First-principles data

ScRh4Ir (space group C2/m) was studied in r²SCAN, where its total solar absorptance of a smooth, flat surface equals 25 %, its negative of the ratio of the real to the imaginary part of the permittivity at 633 nm equals 0.76, its R(633 nm) equals 76 %, its T_vis (daylight, 10 nm thick film) equals 14 %, its polarization-dependent reflectance difference (633 nm) equals 4 points and its average interband ε2 from 800 to 2500 nm equals 84.1. Within r²SCAN, C15 CuBe2 is found to have a total solar absorptance of a smooth, flat surface of 41 %, a negative of the ratio of the real to the imaginary part of the permittivity at 800 nm of 0.45, a R(800 nm) of 62 % and a T_vis (daylight, 10 nm thick film) of 36 %. Within r²SCAN, HfIrSn4 (space group P4/nbm) is found to have a total solar absorptance of a smooth, flat surface of 44 %, a negative of the ratio of the real to the imaginary part of the permittivity at 633 nm of 0.00, a R(633 nm) of 49 %, a T_vis (daylight, 10 nm thick film) of 23 %, a polarization-dependent reflectance difference (633 nm) of 5 points and an average interband ε2 from 800 to 2500 nm of 37.9. ZnNiTe (space group F-43m) was studied in r²SCAN+rVV10, where its total solar absorptance of a smooth, flat surface equals 53 %, its negative of the ratio of the real to the imaginary part of the permittivity at 633 nm equals 0.00, its R(633 nm) equals 45 %, its T_vis (daylight, 10 nm thick film) equals 23 % and its polarization-dependent reflectance difference (633 nm) equals 0 points.